Simulation summary

Formula  Space group  Method  Static dielectric constant
tetragonal Zn4Se2STe  I-42m  DFT-r2SCAN  10
tetragonal Na5AuO2Te  P4/mmm  DFT-PBEsol  8